Formula & Space group & Theory & Result \\
\hline
Ca$_4$N$_2$BrI & R$\bar{3}$m & r²SCAN & volume 22 Å³ per atom \\
PtNiCu$_2$ & I$\bar{4}$m2 & PET-OMat-S (machine-learned potential) & lowest optical phonon at the zone centre (negative if imaginary) 138.9 cm⁻¹ \\
K$_3$F$_2$Cl & P$\bar{3}$m1 & WC & formation energy -2.6 eV per atom \\
Ti$_2$In$_2$N & R$\bar{3}$m & rev-vdW-DF2 & density of states within about 0.2 eV of the Fermi level 0.542 states/eV per atom \\
RbKAuAs & P2$_1$/m & PBEsol & lowest optical phonon at the zone centre (negative if imaginary) 43.58 cm⁻¹ \\
tripotassium orthovanadate & Imm2 & HSE06 & formation energy -2.2 eV per atom \\
BaRh$_2$O$_6$ & P$\bar{3}$1m & MACE-MPA-0 (machine-learned potential) & bulk modulus 81 GPa \\
TaNbN2 & Pmm2 & PBEsol & shear modulus (Hill average) 259.8 GPa; Young's modulus (Hill average) 624.7 GPa; Poisson's ratio (Hill average) 0.202; longitudinal speed of sound in a polycrystal 7.691 km/s; transverse speed of sound in a polycrystal 4.698 km/s \\